monoclinic Ga2O3, vacancy–nitrogen complex (V_Ga–N_O), on the Ga site with 4 O neighbours at a mean 1.84 Å and the O site with 3 Ga neighbours at a mean 1.91 Å, net spin 1 μB at charge +3 and 0 μB at charge +2, in a metastable form at charge +2 by r2SCAN meta-GGA (remark: one charge is never the lowest (negative U); the same atoms are lower as another defect; it has rearranged away from the named sites; from an extrapolated curve; such values missed their lab check) → relaxation energy in charge state +3, from the equilibrium geometry of charge state +2 1.85 eV, Huang–Rhys factor in charge state +3, starting from the geometry of charge state +2 23
gas-phase ligand exchange between Co(acac)2 and BCl3 yielding Co(acac)Cl and BCl2OC(CH3)(CHC(CH3)(O)), acac: acetylacetonate by transition-state theory with Eckart tunneling on ωB97M-V//ωB97X-D3(BJ) (remark: not checked against measurements; overstated, as the saddle lies below the reactants) → decadic logarithm of the fraction of reactive collisions in the infinite-pressure limit at 100 °C -1.3, decadic logarithm of the fraction of reactive collisions in the infinite-pressure limit at 200 °C -2.2, decadic logarithm of the fraction of reactive collisions in the infinite-pressure limit at 300 °C -2.8, decadic logarithm of the fraction of reactive collisions in the infinite-pressure limit at 400 °C -3.1
β-Si3N4(0001) with 6.0 NH2 and 6.0 NH per nm², band of the rock of NH2 bonded to Si (mixed with the Si-N stretch of NH2 bonded to Si; motion of the slab's own bonds; the lower in wavenumber of 2 such; one mode per cell) at the reacting site after the step N-H* + HfBr4 → N-HfBr3* + HBr, 1.5 nm² cell by DFT (PBEsol) (remark: such values missed their lab check in r2SCAN+rVV10; the product may have lower forms; less sure, as it couples to atoms that were held) → harmonic wavenumber 801 cm^-1
WSi2 [I4/mmm], He trapped at a vacancy of W by RPBE on rescaled r²SCAN geometries (remark: not checked against measurements) → log10 of the vacancy concentration per host atom required to trap 50% of the He at 100 °C -57.7, log10 of the vacancy concentration per host atom required to trap 50% of the He at 400 °C -32.2, log10 of the vacancy concentration per host atom required to trap 50% of the He at 800 °C -20.4
α-Al2O3 [R-3c], silicon–lanthanum complex (Si_Al–La_Al), charge 0, spin 1/2, about C1 symmetry, nucleus: O with 2 Al at 1.71 to 1.80 Å and 1 La at 2.09 Å, 2.35 Å from the atom with the most spin by HSE06 hybrid DFT (remark: this charge is never the stable one) → p-orbital spin population in the atom's PAW sphere 0.066 electrons
anatase cell of 12 TiO2 units with 2 Mg and 4 Sb occupying Ti positions, lowest arrangement found, stress-free by DFT-LDA (remark: the same calculation in r2SCAN+rVV10 missed its lab check; these methods wrongly put other TiO2 phases below rutile) → ΔE vs. rutile 100.7 meV per formula unit
homogeneous gas reaction in which Ru(CH2CHCHCH2)(CO)2 oxidatively adds CH3OH to afford RuH(CH2CHCHCH2)(CH3O)(CO)2 by r²SCAN-D4//ωB97X-D3(BJ) (remark: the same calculation in ωB97M-V missed its lab check on activation energies; part of the path wasn't followed, so the barrier may be higher) → activation enthalpy ΔH‡ at 298 K for the singlet pathway from isolated reactants 69.6 kJ mol⁻¹
SiH2Cl2/AlN(0001) with OH and H2O on the top-layer Al atoms in a 3:1 ratio, coverage 1.00 per nm², reacted: split into SiH2Cl (on O) and Cl (unbound), 1 Si-Cl bond opened by ωB97M-V//r²SCAN+rVV10 (remark: not checked against measurements; the slab has an unscreened polarization field; the surface is metastable, as it has a lower form; other products may be lower) → adsorption energy with surface reaction, referenced to the gas-phase molecule (exothermic negative) -1.22 eV
aqueous-phase oxidation of SiH2(SiH3)-SiH3 (a model cluster for silicon) by HO2⁻ at the Si-Si bond, 1 further explicit water, etchant at 1 mol/L, multistep oxidation by LC-ωPBE-D3(BJ)/SMD//B3LYP-D4 (remark: this method missed its lab check; with so few waters the barrier may be far off) → effective activation Gibbs energy at 25 °C (maximum rise above the lowest preceding minimum, reactants included) 60.7 kJ mol⁻¹, lg(k/s⁻¹) per bond from Eyring theory at 25 °C and c(etchant) = 1 mol/L 2.2
Zr at a Σ = 13 (31-40)[0001] symmetric tilt GB in hexagonal close-packed Ru, substituting on the most open Ru site, one solute atom per 0.83 nm² by r2SCAN meta-GGA (remark: this method missed its lab check) → solute segregation energy, referenced to a substitutional site in bulk Ru (negative values favour segregation) -1.81 eV
hydrogen-terminated silicon (111) surface (one H per topmost atom) after uptake of 3.5 HCl per square nanometer, recoil ejection of Cl from the surface, kick along the outward normal to the Cl atom, which has 1 Cl-Si bond to the surface and is outermost, 1.15 nm² cell at 0 K, one trajectory after a recoil of 4.271 eV, the departing fragment being the kicked atoms with any ligands that hung on them, less any that have broken away by r²SCAN molecular dynamics → magnetization inside the outgoing fragment's atomic spheres at 10.65 fs 0.00 μ_B, magnetization inside the outgoing fragment's atomic spheres at 23.34 fs 0.00 μ_B, magnetization inside the outgoing fragment's atomic spheres at 38.74 fs 0.00 μ_B, magnetization inside the outgoing fragment's atomic spheres at 71.74 fs 0.00 μ_B, magnetization inside the outgoing fragment's atomic spheres at 124.54 fs 0.08 μ_B, magnetization inside the outgoing fragment's atomic spheres at 210.34 fs 0.08 μ_B
tetragonal SrTiO3, osmium substitutional on titanium (Os_Ti), charge +2, spin 1, about C1 symmetry, nucleus: O with 2 Ti at 1.87 to 2.05 Å and 2 Sr at 2.69 to 2.70 Å, 4.29 Å from the atom with the most spin by PBEsol on HSE06 geometries (remark: some of the distortion may be the host's own) → ¹⁷O isotropic hyperfine coupling constant -0.59 MHz, anisotropic ¹⁷O hyperfine coupling constant b (A∥ = a + 2b) -1.03 MHz, oxygen-17 quadrupole coupling constant (QCC) -0.49 MHz, ∫(ρ↑ − ρ↓) dV over the atom's Voronoi cell 0.013 electrons
amorphous indium-gallium oxide (1:5 In:Ga), O atom (bonded to 3 Ga; 3.10 Å from the defect) at interstitial H (charge -1; as a hydroxyl; nearest metals Ga at 2.5 Å, Ga at 2.5 Å, Ga at 2.6 Å, Ga at 2.6 Å and Ga at 2.9 Å) by HSE06 on r²SCAN geometries (remark: such values missed their lab check; a learned potential made the glass; metals trap two of the electrons, and in HSE06 such forms are almost never as stable as charge +1; includes a lasting rearrangement of the glass) → oxygen-17 quadrupolar coupling C_Q 5.37 MHz
wurtzite BeO, boron–boron complex (B_Be–B_Be), charge 0, atom: B with 3 O at 1.51 to 1.69 Å and 1 B at 1.73 Å, part of the defect by r2SCAN meta-GGA → ground-state Bader charge of B 1.52 e
InGaZnO4 (R3m) with Pb on 11.1% of the In sites (1.4×10²¹ cm⁻³), crystal with Ga and Zn in separate layers, periodic array of neutral dopants, at the undoped r2SCAN lattice, no spin-orbit coupling by LAK on r²SCAN geometries (remark: not checked against measurements; its carriers are neither clearly free nor bound) → calculated mean energy of the majority-spin in-gap impurity band above the valence band maximum 1.39 eV, calculated lowest energy of the dopant-induced majority-spin band in the gap, referenced to the top of the valence band 1.02 eV, calculated upper edge of the majority-spin impurity band in the gap, measured from the valence band maximum 1.47 eV, fractional occupation of the majority-spin impurity band in the band gap 97 %, projection of the spin-up (majority) in-gap impurity band onto the Pb atom 34 %, total projected weight on Pb's neighbors of the in-gap impurity states in the majority spin channel 51 %
gas-phase dissociative ionization e⁻ + Sc(NMe2)2(OH) → Sc(NMe2)2⁺ + OH + 2 e⁻ by PBE0-D3(BJ)//ωB97X-D3(BJ) (remark: not checked against measurements) → thermodynamic threshold energy at 0 K 10.66 eV
Ge4Se3S [P-1], niobium substitutional on germanium (Nb_Ge), an ordered alloy, on the 2i site with 1 S + 2 Se neighbours at a mean 2.53 Å by r²SCAN+rVV10 (remark: the spin is unsure) → on-site magnetic moment of Nb in the +1 charge state, integrated over the PAW sphere 1.37 μ_B, on-site magnetic moment of Nb in the 0 charge state, integrated over the PAW sphere 1.74 μ_B, on-site magnetic moment of Nb in the -1 charge state, integrated over the PAW sphere 1.36 μ_B, on-site magnetic moment of Nb in the -2 charge state, integrated over the PAW sphere 0.77 μ_B
reaction of aqueous HF with SiH(SiH3)2-H (a cluster model of silicon) that breaks the Si-H bond, 4 further explicit waters, etchant at 1 mol/L, associative path by ωB97M-V/SMD//B3LYP-D4 (remark: this method missed its lab check) → effective activation Gibbs energy at 25 °C (maximum rise above the lowest preceding minimum, reactants included) 87.4 kJ mol⁻¹, lg(k/s⁻¹) per bond from Eyring theory at 25 °C and c(etchant) = 1 mol/L -2.5, per-bond log_10(k_TST/L mol⁻¹ s⁻¹) at 25 °C in the dilute limit -2.5
EtCp–SiCl bond scission in adsorbed cyclo[C(CH2CH3)(SiCl)CHCHCHCH] on Co/Si-terminated CoSi2(110) (both fragments adsorbed) by rev-vdW-DF2 (remark: this method missed its lab check) → activation energy from the adsorbed reactant 0.70 eV
α-quartz SiO2 [P3221], technetium substitutional on silicon (Tc_Si), charge -1, spin 2, about C2 symmetry, nucleus: Si with 4 O at 1.57 to 1.63 Å, 3.29 Å from the atom with the most spin, mean of 2 alike by DD-PBE0 on HSE06 geometries (remark: the isotropic part lacks core polarization) → ²⁹Si a_iso -7.70 MHz, anisotropic HF interaction constant b for ²⁹Si (defined by A∥ = a + 2b) -0.73 MHz
O vacancy near an interface of the HfO2/SiO2/Si(001) stack, 4.6 Å into the amorphous HfO2 from interface 3, the second interface of SiO2 with HfO2, at a site bonded to 3 Hf by HSE06 hybrid DFT (remark: one site in one model; shallow levels aren't counted; includes a wider rearrangement of the stack; a lower structure may be missing) → thermodynamically stable charge state with the Fermi level at the Si valence band maximum 2 e, stable charge state with the Fermi level at the conduction band minimum of Si 0.00 e
HfN [Fm-3m], free-standing 0.8 nm diameter [110] nanowire, 14 atoms per repeat, as Hf7N7 by PBEsol on rescaled r²SCAN geometries (remark: this method missed its lab check on elements' work functions) → WF 3.62 eV
SiHCl3* → SiCl3* + H* step on NiSi(111) with Ni/Si termination and a dmap precoverage of 1.9 nm⁻², 1.54 nm² cell, dmap: 1-dimethylamino-2-propoxide by RPBE//rev-vdW-DF2 (remark: the layer has a lower arrangement that the search missed; the barrier may be too low, as DFT didn't follow the whole path) → E_a,app (from the gas-phase reactant) 1.36 eV
amorphous Ga-Zn oxide (Ga:Zn = 1:1), O atom (bonded to 2 Ga and 1 Zn; 3.17 Å from the defect) at an O vacancy holding one H (charge -1; as H on metal; the missing O was bonded to 2 Ga and 1 Zn; nearest metals Zn at 1.7 Å, Ga at 1.7 Å, Ga at 2.1 Å, Zn at 3.4 Å and Ga at 3.5 Å) by HSE06 on r²SCAN geometries (remark: such values missed their lab check; a learned potential made the glass; metals trap two of the electrons) → oxygen-17 quadrupolar coupling C_Q 5.65 MHz
amorphous In-Ga-Zn-O (In:Ga:Zn = 1:1:4), Zn atom (bonded to 4 O; 2.59 Å from the defect) at interstitial H (charge +1; as a hydroxyl; nearest metals Zn at 2.4 Å, Ga at 2.4 Å, Zn at 2.6 Å, In at 2.7 Å and Ga at 3.3 Å) by r2SCAN meta-GGA (remark: not checked against measurements; a learned potential made the glass; includes a lasting rearrangement of the glass; without the cell's charged background, about 0.2 eV higher per unit of positive charge; with the core hole its sign may differ) → initial-state zinc 1s core-electron binding energy minus its mean value in the film without defects 0.30 eV, change in the atom's initial-state Zn 1s binding energy on introducing the defect 0.15 eV
gas-phase dissociative ionization e⁻ + VH(vinyl)3 → VH(vinyl)2 + C2H3⁺ + 2 e⁻ by PBE0-D3(BJ)//ωB97X-D3(BJ) (remark: not checked against measurements) → thermodynamic threshold energy at 0 K 10.80 eV
O vacancy near an interface of the Hf0.5Zr0.5O2/SiO2/Si(001) stack, 2.6 Å into the amorphous SiO2 from interface 4, the lower (001) face of Si against SiO2, at a site bonded to 2 Si, Fermi level at the VBM of Si, against O2 molecules by HSE06 hybrid DFT (remark: one site in one model; not converged with the cell's size; not checked against measurements) → formation energy, charge state +1 6.55 eV
wurtzite GaN, hydrogen–tin complex (H_i–Sn_Ga), net spin 1 μB at charge +1 and 0 μB at charge 0, in a metastable form at charge +1 by HSE06 + one-dimensional multiphonon theory (remark: one charge is never the lowest (negative U); from an extrapolated curve; other routes probably dominate; such values missed their lab check badly, and real capture can be far faster) → direct multiphonon electron capture cross-section at 300 K, charge state +1 3.6e-15 cm², direct multiphonon electron capture cross-section at 150 K, charge state +1 2.1e-15 cm², direct multiphonon electron capture cross-section at 450 K, charge state +1 6.4e-15 cm², nonradiative electron capture coefficient at 300 K, direct multiphonon emission, for a center initially in charge state +1 9.3e-08 cm³/s, apparent activation energy for thermally activated electron capture, from σ_n(T) near 300 K, capture at charge +1 0.03 eV
gas-phase abstraction Co(EtCp)2 + CH3 → Co(cyclo[C(CHCH3)CHCHCHCH])(EtCp) + CH4 by ωB97X-D3(BJ) → entropy of activation at 298 K and 1 bar relative to the separated reactants on the triplet path -127.1 J/(mol K), ZPE(TS) − ZPE(separated reactants) for the triplet channel -4.1 kJ mol⁻¹
interstitial Pt impurity in hydrogenated silicon carbonitride dielectric (amorphous SiCN:H, [H] = 39 at.%), charge +1, Fermi level at mid-gap, mean over cells' lowest sites by PBEsol on r²SCAN geometries (remark: not checked against measurements; the glass is a bond-switching model) → solution energy referenced to bulk Pt 2.49 eV, solution energy with a gas-phase Pt atom as reference -3.92 eV
HfO2(-111) (monoclinic, hydroxylated, terminal OH 2.3/nm², bridging OH 2.3/nm²), band of the bend of OH bonded to two Hf (the 2nd highest in wavenumber of 6 such; one mode per cell) at the reacting site after the step O-H* + TaCl5 → O-TaCl4* + HCl, 1.3 nm² cell by DFT (PBEsol) (remark: not checked against measurements; the product may have lower forms) → IR intensity per cell with the field normal to the surface 1.6 km/mol
one O atom on free-standing monolayer 1H-MoS2 with one S vacancy in the upper face by transition-state theory on HSE06-D3(BJ) on r²SCAN+rVV10 geometries (remark: not checked against measurements; bonds of the sheet break open; the guest pulls one of the sheet's atoms from its place; assumes that the spin changes freely; rough, by a factor of ten or more; no tunnelling) → decadic log of the permeation rate constant (s⁻¹) from the landing site, approach from above, 25 °C -95.0, decadic log of the permeation rate constant (s⁻¹) from the landing site, approach from above, 400 °C -34.8